Simulation summary

At the rev-vdW-DF2 level, PdPbCl₆ (space group R3̄m, rhombohedral) shows an electron band mass of 0.28 m_e.